First-principles data

SrAg2Te2 [C2/c] was studied in HSE06, where its theoretical energy gap equals 1.82 eV.

Within r2SCAN+rVV10, InScN2 [P-6m2] is found to have a mean atomic volume of 14.0 Å3/atom.

Within r2SCAN+SOC, Cr2 In1 Mo3 V6 [#71] (external pressure of 3 GPa) is found to have a density of electronic states g(E) within roughly 0.4 eV on either side of the Fermi level of 0.763 states/eV per atom.

Within AM05, Mg3 Se4 Te2 Zn3 [#156] is found to have a mean atomic volume of 26.6 Å3/atom.